Simulation summary

Within GGA-PBEsol, antipolar orthorhombic (Pbca) ZrO2 with Ge on 12.5% of the cation sites, with the dopants clustered on neighbouring sites (stress-free, Zr28Ge4O64 cell) (remark: not checked against measurements) is found to have a shortest edge of the pseudocubic cell of 4.980 Å, a middle edge of the pseudocubic cell of 5.040 Å and a longest edge of the pseudocubic cell of 5.242 Å.
Within DFT-LDA, Ti-doped m-Hf0.5Zr0.5O2 (P21/c), 6.25 cat% Ti (clamped to the polar phase's (001) plane at -2% biaxial strain, in its own lowest orientation, one quasi-random Hf15Zr15Ti2O64 cell) (remark: not checked against measurements) is found to have a shortest edge of the pseudocubic cell of 4.876 Å, a middle edge of the pseudocubic cell of 5.082 Å and a longest edge of the pseudocubic cell of 5.289 Å.
Within r²SCAN, antipolar orthorhombic (Pbca) HfO2 with Si on 12.5% of the cation sites, with the dopants clustered on neighbouring sites (stress-free, Hf28Si4O64 cell) (remark: not checked against measurements) is found to have a shortest edge of the pseudocubic cell of 4.975 Å, a middle edge of the pseudocubic cell of 5.028 Å and a longest edge of the pseudocubic cell of 5.186 Å.
non-polar orthorhombic (Pbcn) Hf0.5Zr0.5O2 (clamped to the polar phase's (001) plane at -1% biaxial strain, in its own lowest orientation, one quasi-random Hf16Zr16O64 cell) was studied in r²SCAN+rVV10 (remark: not checked against measurements), where its shortest edge of the pseudocubic cell equals 4.989 Å, its middle edge of the pseudocubic cell equals 5.198 Å and its longest edge of the pseudocubic cell equals 5.661 Å.
Within GGA-PBEsol, ZrO2, tetragonal, S.G. P42/nmc (clamped to the polar phase's (101) plane at -2% biaxial strain, in its own lowest orientation) (remark: not checked against measurements) is found to have a shortest edge of the pseudocubic cell of 4.950 Å, a middle edge of the pseudocubic cell of 5.093 Å and a longest edge of the pseudocubic cell of 5.191 Å.
Within r²SCAN, beryllium-doped Hf0.5Zr0.5O2, monoclinic P21/c polymorph, 3.12% cation-site substitution, 1.56% of O sites vacant as compensation (clamped to the polar phase's (111) plane at +2% biaxial strain, in its own lowest orientation, one quasi-random Zr16Hf15BeO63 cell) (remark: not checked against measurements) is found to have a shortest edge of the pseudocubic cell of 4.968 Å, a middle edge of the pseudocubic cell of 5.139 Å and a longest edge of the pseudocubic cell of 5.326 Å.
Within HSE, P42/nmc-phase HfO2 with 12.5% La and 6.25% Ce cation substitution, compensated by vacancies on 3.12% of the O sites (stress-free, one quasi-random Hf26La4Ce2O62 cell) (remark: not checked against measurements; the tetragonal cell is distorted, and is tetragonal only on average) is found to have a shortest edge of the pseudocubic cell of 5.142 Å, a middle edge of the pseudocubic cell of 5.187 Å and a longest edge of the pseudocubic cell of 5.281 Å.
tetragonal ZrO2 (P42/nmc) with cation sites 6.25% occupied by Si and O sites 3.12% vacant, uncompensated (stress-free, one quasi-random Zr30Si2O62 cell) was studied in DFT-LDA (remark: not checked against measurements), where its shortest edge of the pseudocubic cell equals 5.012 Å, its middle edge of the pseudocubic cell equals 5.043 Å and its longest edge of the pseudocubic cell equals 5.056 Å.
Within HSE, P21/c HfO2 co-doped with 6.25% Y and 3.12% Si on the cation sublattice, charge-compensated by vacancies on 1.56% of O sites (stress-free, one quasi-random Hf29Y2SiO63 cell) (remark: not checked against measurements) is found to have a shortest edge of the pseudocubic cell of 5.151 Å, a middle edge of the pseudocubic cell of 5.172 Å and a longest edge of the pseudocubic cell of 5.334 Å.
Within r²SCAN, antipolar orthorhombic Pbca HfO2 with a strontium cation fraction of 3.12% and a compensating oxygen-vacancy concentration of 1.56% of O sites (clamped to the polar phase's (001) plane at +1% biaxial strain, in its own lowest orientation, one quasi-random Hf31SrO63 cell) (remark: not checked against measurements) is found to have a shortest edge of the pseudocubic cell of 4.988 Å, a middle edge of the pseudocubic cell of 5.086 Å and a longest edge of the pseudocubic cell of 5.312 Å.
Within HSE, monoclinic Hf0.75Zr0.25O2 (P21/c) with uncompensated O vacancies on 3.12% of O sites (stress-free, one quasi-random Hf24Zr8O62 cell) (remark: not checked against measurements) is found to have a shortest edge of the pseudocubic cell of 5.128 Å, a middle edge of the pseudocubic cell of 5.180 Å and a longest edge of the pseudocubic cell of 5.294 Å.
gallium-doped ZrO2, monoclinic P21/c polymorph, 12.5% cation-site substitution, 3.12% of O sites vacant as compensation (clamped to the polar phase's (001) plane at -2% biaxial strain, in its own lowest orientation, one quasi-random Zr28Ga4O62 cell) was studied in GGA-PBEsol (remark: not checked against measurements), where its shortest edge of the pseudocubic cell equals 4.936 Å, its middle edge of the pseudocubic cell equals 5.144 Å and its longest edge of the pseudocubic cell equals 5.316 Å.
tetragonal (P42/nmc) Hf0.5Zr0.5O2:Zn with Zn at a cation-site fraction of 3.12% and compensating V_O at an O-site fraction of 1.56% (clamped to the polar phase's (111) plane at -2% biaxial strain, in its own lowest orientation, one quasi-random Zr16Hf15ZnO63 cell) was studied in DFT-LDA (remark: not checked against measurements; the tetragonal cell is distorted, and is tetragonal only on average), where its shortest edge of the pseudocubic cell equals 5.020 Å, its middle edge of the pseudocubic cell equals 5.028 Å and its longest edge of the pseudocubic cell equals 5.141 Å.
Within r²SCAN+rVV10, ZrO2:Ga,Ta (3.12 and 3.12 cat%, respectively) in the monoclinic P21/c phase (stress-free, one quasi-random Zr30GaTaO64 cell) (remark: not checked against measurements) is found to have a shortest edge of the pseudocubic cell of 5.117 Å, a middle edge of the pseudocubic cell of 5.206 Å and a longest edge of the pseudocubic cell of 5.294 Å.
antipolar o-HfO2 (Pbca) doped with 12.5 cat.% Nb and with N on 6.25% of the anion sites (stress-free, one quasi-random Hf28Nb4O60N4 cell) was studied in GGA-PBEsol (remark: not checked against measurements), where its shortest edge of the pseudocubic cell equals 4.972 Å, its middle edge of the pseudocubic cell equals 5.037 Å and its longest edge of the pseudocubic cell equals 5.208 Å.
Within GGA-PBEsol, Ce-doped m-HfO2 (P21/c), 6.25 cat% Ce (stress-free, one quasi-random Hf30Ce2O64 cell) is found to have a shortest edge of the pseudocubic cell of 5.128 Å, a middle edge of the pseudocubic cell of 5.197 Å and a longest edge of the pseudocubic cell of 5.298 Å.
monoclinic (P21/c) HfO2 with Zr on 75% of cation sites, the dopants filling adjacent cation planes in turn, normal to the polar phase's b axis (stress-free, Zr24Hf8O64 cell) was studied in r²SCAN, where its shortest edge of the pseudocubic cell equals 5.143 Å, its middle edge of the pseudocubic cell equals 5.214 Å and its longest edge of the pseudocubic cell equals 5.321 Å.
P21/c Hf0.5Zr0.5O2 co-doped with 12.5% Al and 6.25% Si on the cation sublattice, charge-compensated by vacancies on 3.12% of O sites (stress-free, one quasi-random Hf13Zr13Al4Si2O62 cell) was studied in HSE (remark: not checked against measurements), where its shortest edge of the pseudocubic cell equals 5.083 Å, its middle edge of the pseudocubic cell equals 5.122 Å and its longest edge of the pseudocubic cell equals 5.329 Å.
Within r²SCAN+rVV10, HfO2, tetragonal, S.G. P42/nmc (clamped to the polar phase's (011) plane at +3% biaxial strain, in its own lowest orientation) (remark: not checked against measurements; the tetragonal cell is distorted, and is tetragonal only on average) is found to have a shortest edge of the pseudocubic cell of 5.035 Å, a middle edge of the pseudocubic cell of 5.035 Å and a longest edge of the pseudocubic cell of 5.388 Å.
Within DFT-LDA, tetragonal (P42/nmc) ZrO2:Ba with Ba at a cation-site fraction of 3.12% and compensating V_O at an O-site fraction of 1.56% (clamped to the polar phase's (111) plane at +2% biaxial strain, in its own lowest orientation, one quasi-random Zr31BaO63 cell) (remark: not checked against measurements; the tetragonal cell is distorted, and is tetragonal only on average) is found to have a shortest edge of the pseudocubic cell of 5.087 Å, a middle edge of the pseudocubic cell of 5.106 Å and a longest edge of the pseudocubic cell of 5.164 Å.
Within r²SCAN+rVV10, tetragonal (P42/nmc) Hf0.5Zr0.5O2 with Mg on 6.25% of the cation sites and compensating vacancies on 3.12% of the O sites (clamped to the polar phase's (001) plane at 0% biaxial strain, in its own lowest orientation, one quasi-random Hf15Zr15Mg2O62 cell) (remark: not checked against measurements; the tetragonal cell is distorted, and is tetragonal only on average) is found to have a shortest edge of the pseudocubic cell of 5.045 Å, a middle edge of the pseudocubic cell of 5.061 Å and a longest edge of the pseudocubic cell of 5.220 Å.
antipolar Pbca-ZrO2 with 3.12% of the host cations replaced by silicon (stress-free, one quasi-random Zr31SiO64 cell) was studied in r²SCAN+rVV10 (remark: not checked against measurements), where its shortest edge of the pseudocubic cell equals 5.021 Å, its middle edge of the pseudocubic cell equals 5.082 Å and its longest edge of the pseudocubic cell equals 5.242 Å.
Within r²SCAN, Pca2₁ HfO2 with 3.12% Ba on cation sites, compensated by vacancies on 1.56% of O sites (clamped to the polar phase's (111) plane at +1% biaxial strain, in its own lowest orientation, one quasi-random Hf31BaO63 cell) (remark: not checked against measurements) is found to have a shortest edge of the pseudocubic cell of 5.054 Å, a middle edge of the pseudocubic cell of 5.101 Å and a longest edge of the pseudocubic cell of 5.293 Å.
Within GGA-PBEsol, antipolar orthorhombic (Pbca) ZrO2 with uncompensated vacancies on 4.69% of the O sites (stress-free, Zr32O61 cell) (remark: not checked against measurements) is found to have a shortest edge of the pseudocubic cell of 5.024 Å, a middle edge of the pseudocubic cell of 5.040 Å and a longest edge of the pseudocubic cell of 5.249 Å.